Simulation summary

| Formula | System | Method | Remark | Gibbs adsorption energy within the harmonic approximation at 200 °C and 10 Pa [eV] | Gibbs adsorption energy within the harmonic approximation at 300 °C and 10 Pa [eV] | Gibbs adsorption energy within the harmonic approximation at 400 °C and 10 Pa [eV] |
|---|---|---|---|---|---|---|
| adsorbed AlH2(Me-amd) on ruthenium (0001) | Me-amd: N,N'-dimethylacetamidinate | r2SCAN+rVV10//rev-vdW-DF2 | the same calculation in rev-vdW-DF2 missed its lab check on binding energies; some starts fell apart, so it may be short-lived | -2.75 | -2.48 | -2.22 |